formula	symmetry	method	shortest interatomic distance involving Sc [Å]
ScYO3	P2/m	GGA-PBE	2.030